Computed values

RPBE ΔSCF on r2SCAN+rVV10 geometries run on bare Mo(110) slab, O atom (bonded to H and C, and to Mo of the surface) of intact adsorbed BuOH, θ = 0.89 nm⁻² (remark: its lab check passed, but had no case like this) finished: oxygen 1s electron binding energy below the Fermi level after calibration against a single experimental peak = 533.44 eV
rev-vdW-DF2//r2SCAN+rVV10 run on α-AlF₃ (011̄2) surface with one additional AlF₃ unit on it, reaction Al* + F* + HI(g) → AlI* + HF(g) at the added Al atom (originally bonded to 5 F), surface unit cell of 1.92 nm² (remark: not checked against measurements) finished: energy of reaction for ligand uptake = 0.50 eV
ωB97M-V//r2SCAN+rVV10 run on β-phase Ga₂O₃(010) surface after hydroxylation, with areal densities of 5.8 nm⁻² for terminal OH and 5.8 nm⁻² for bridging OH, reaction OH* + aniline → NHPh* + H2O (surface group's replacement), surface cell area 1.37 nm² (remark: not checked against measurements) finished: adsorption energy before reaction, E(adsorbed) − E(separated) = -1.35 eV, net reaction energy including product desorption, from separated reactants to separated products = 0.16 eV, ΔE_rxn from the separated reactants to the separated products, at the most favourable site found = 0.10 eV, ΔE_rxn from the separated reactants to the adsorbed products, prior to desorption = -0.36 eV, energy required to desorb the gaseous product = 0.52 eV
B2GP-PLYP-D3(BJ)//ωB97X-D3(BJ) run on the gas-phase ion-pair formation e⁻ + SiEtCl2 → SiEtCl⁺ + Cl⁻ + e⁻ (remark: not checked against measurements) finished: E_th (thermochemical, 0 K) = 8.16 eV